Simulation summary

NdNiC2 (neodymium nickel carbide) (Amm2, No. 38), (011) face, half a layer of Nd termination above C | r²SCAN | work function: 1.99 eV